Calculations on MgAl3 [I4/mmm, tetragonal] (at the lattice parameters of VAl3) with GGA-PBEsol yield a bulk modulus of 146 GPa.
With MACE-MPA-0 (machine-learned potential), we obtain for MgCoGaO4 [Imma, orthorhombic] a bulk modulus of 125 GPa.
With PET-OMAD-S (machine-learned potential), we obtain for Cu2PbSeS2 [Cc] a bulk modulus of 62 GPa.
Calculations on VMnAl2 [P4/mmm, tetragonal] with PET-OMat-S (machine-learned potential) yield a bulk modulus of 140 GPa.
With r²SCAN, we obtain for LaCuGa [P63/mmc] (remark: doubtful: it relaxed to a cell whose proportions differ from the given one's by over 8%) a bulk modulus of 69 GPa.
Calculations on KTaO2 [R3m, rhombohedral] with SevenNet-l3i5 (machine-learned potential) yield a bulk modulus of 161 GPa.
Calculations on Ba3SnBr2 [Immm, orthorhombic] with PET-OMat-S (machine-learned potential) yield a bulk modulus of 17 GPa.
Calculations on Nb2Co5NiAl4 [I4/mmm] with PET-OMat-S (machine-learned potential) yield a bulk modulus of 180 GPa.
With r²SCAN, we obtain for Cr4CoRh [F-43m] a bulk modulus of 258 GPa.
With r²SCAN, we obtain for LiNbRuGe [F-43m, cubic] a bulk modulus of 181 GPa.
With LDA, we obtain for LiRuNiGa [F-43m] a bulk modulus of 175 GPa.
Calculations on PdSiSe [Pca21] with GGA-PBEsol yield a bulk modulus of 126 GPa.
Calculations on NbWMoSe6 [P3m1, trigonal] with GFN1-xTB (tight binding) (remark: doubtful: it relaxed to a cell whose proportions differ from the given one's by over 8%) yield a bulk modulus of 55 GPa.
Calculations on SrSiOSe2 [P2_12_12_1, orthorhombic] with GGA-PBEsol yield a bulk modulus of 25 GPa.
With GGA-PBEsol, we obtain for Cr3Te2Se2 [C2/m, monoclinic] a bulk modulus of 50 GPa.
With EAM (force field), we obtain for Ti6Co5Cu [Immm, orthorhombic] a bulk modulus of 126 GPa.
With r²SCAN+rVV10, we obtain for TiWS2Se2 [P-3m1, trigonal] a bulk modulus of 47 GPa.
With GGA-PBEsol, we obtain for Y2RuZnC [P4/mmm] a bulk modulus of 119 GPa.
Calculations on Au2CuSn4 [R-3m, rhombohedral] (at the lattice parameters of Au2AgSn4) with r²SCAN yield a bulk modulus of 59 GPa.
Calculations on La3Cu4Ge4 [I-43m, cubic] with SevenNet-l3i5 (machine-learned potential) yield a bulk modulus of 74 GPa.
With PET-MAD-S 1.6 (machine-learned potential), we obtain for TlGaTe2 [I4/mcm, tetragonal] a bulk modulus of 24 GPa.
With PET-MAD-S 1.6 (machine-learned potential), we obtain for Cd3SnS3Se [P4/mmm, tetragonal] a bulk modulus of 66 GPa.
Calculations on CuAlS2 [P4_2/m, tetragonal] with r²SCAN yield a bulk modulus of 14 GPa. Measurements on CuAlS2 (chalcopyrite, I-42d) find a bulk modulus of 94 GPa.
With r²SCAN, we obtain for Ca2CoPtN [P4/mmm, tetragonal] a bulk modulus of 98 GPa.